Computed values

the gas-phase dissociative ionization e⁻ + P(tBu) → P⁺ + tBu + 2 e⁻ was studied in PBE0-D3(BJ)//ωB97X-D3(BJ) (remark: not checked against measurements), where its thermodynamic threshold (T = 0 K) equals 12.91 eV.

Within HSE06 (partly with r2SCAN force constants) + T-matrix and Boltzmann transport, Pd_Si in 3C-silicon carbide (No. 216) (q = +2, without phonon-carrier scattering) (remark: the same calculation in r2SCAN missed its lab check on dopants that give free carriers; the defect's scattering is probably a little low; may not be converged in the phonon mesh; from a small supercell, whose images affect the defect strongly) is found to have a lattice heat conductivity for 1 × 10¹⁷ defects per cubic centimetre at 300 K of 536 W m⁻¹ K⁻¹, a lattice thermal conductivity (LTC) with 1 × 10^18 defects/cm^3 at T = 300 K of 504 W m⁻¹ K⁻¹, a lattice thermal conductivity (LTC) with 1 × 10^19 defects/cm^3 at T = 300 K of 401 W m⁻¹ K⁻¹ and a κ_latt(300 K) at a defect concentration of 1×10²⁰ cm⁻³ of 208 W m⁻¹ K⁻¹.

an interstitial Ga impurity in hydrogenated silicon nitride dielectric (amorphous SiN:H, [H] = 20 at.%) (q = 0, average of the lowest-energy sites of the cells) was studied in DD-PBE0 on r2SCAN geometries (remark: not checked against measurements; the glass is a bond-switching model; the guest binds to a flaw of the glass in some cells), where its solution energy relative to an isolated Ga atom equals -0.97 eV.

outward O diffusion at IrAl(110) (Al/Ir termination) (2.0 O nm⁻², initial state: lowest-energy site 2.15–4.3 Å deep, final state: lowest-energy site ≤ 2.15 Å deep) was studied in RPBE + harmonic transition-state theory on rescaled rev-vdW-DF2 geometries and vibrations (remark: not checked against measurements; a whole plane shifted sideways, so it may depend on the slab's size), where its log₁₀[k(200 °C)/s⁻¹] equals 6.9, its log₁₀[k(300 °C)/s⁻¹] equals 8.0 and its log₁₀[k(400 °C)/s⁻¹] equals 8.7.

Within r²SCAN, a free-standing 0.64 nm thick (001) film of TiSi2 (Fddd) (with a the shortest axis and c the longest, 3 atomic layers, with 5.1 F atoms/nm² adsorbed in an ordered layer on the top face, 300 K, current along [100]) (remark: not checked against measurements; magnetic here, unlike the bulk, perhaps spuriously; functionals differ widely on its moments) is found to have a ballistic conductance per unit width at E − E_F = -0.2 eV of 2.92 G₀/nm, a ballistic conductance per unit width at E − E_F = -0.1 eV of 2.61 G₀/nm, a ballistic conductance per unit width at E − E_F = +0.1 eV of 4.09 G₀/nm and a ballistic conductance per unit width at E − E_F = +0.2 eV of 4.64 G₀/nm.

the rupture of the silicon–silicon bond in a Si(SiH₃)(OH)₂-SiH₃ cluster representing silicon by two molecules of HF in aqueous medium (associative mechanism, 3 additional explicit waters, preformed etchant complex at 1 mol/L) was studied in r2SCAN-D4/SMD//B3LYP-D4 (remark: this method missed its lab check), where its Gibbs energy change ΔG for forming the prereaction complex from the separated reactants at 25 °C equals 18.7 kJ/mol, its free energy of activation from the separated reactants to the first transition state at 25 °C (Si–F bond formation with 3 hydrogen transfers) equals 51.0 kJ/mol, its free energy ΔG of the reaction intermediate referenced to infinitely separated reactants (adduct, 25 °C) equals 37.9 kJ/mol, its second transition-state free energy at 25 °C for silicon–silicon bond cleavage with 3 hydrogen transfers, referenced to infinitely separated reactants equals 71.8 kJ/mol and its relative free energy of the product complex (PC) at 25 °C, with the sum of the isolated reactants set to zero equals -103.4 kJ/mol.

the Ti + Sb system (two neutral atoms in free space) (lowest electronic state identified) was studied in scalar-relativistic r2SCAN, where its ε_HOMO(R = 1.2 Å) equals -4.19 eV, its ε_HOMO(R = 1.3 Å) equals -4.21 eV, its ε_HOMO(R = 1.4 Å) equals -3.52 eV, its ε_HOMO(R = 1.5 Å) equals -3.75 eV, its ε_HOMO(R = 1.6 Å) equals -4.19 eV and its ε_HOMO(R = 1.8 Å) equals -3.95 eV.

Within r2SCAN ΔSCF on HSE06 geometries, a Si atom (bonded to 3 N at 1.75 to 1.77 Å and 1 Si at 2.42 Å; 1.8 Å from the defect's centre; 2.2 Å into the amorphous Si3N4 from the interface at the Ga face (0001) of GaN) at an N vacancy (charge -1; 1.5 Å into the amorphous Si3N4 from the interface at the Ga face (0001) of GaN) in a stack of Si3N4 on the polar faces of GaN (remark: atoms' shifts narrowly missed their lab check; one small model of the interface; a bond of the stack has broken; the frozen core made Si's shifts 12% too large in test molecules) is found to have a Si 2p core-level shift (CLS) referenced to the same atom in the defect-free cell of -1.33 eV.